DFT results

[rev-vdW-DF2] isolated Ge adatom on θ-TaN (0001) whose next N sites are all taken by NH (remark: an idealized termination): shortest interatomic distance to N at the equilibrium adsorption site (lowest in energy) = 2.01 angstrom, height above the topmost atom of the clean surface at the most stable adsorption site = 0.32 angstrom, Bader charge at the preferred adsorption site = 1.07 e, magnitude of the adatom's Hirshfeld magnetic moment (spin only) at the lowest-energy site = 0.00 μ_B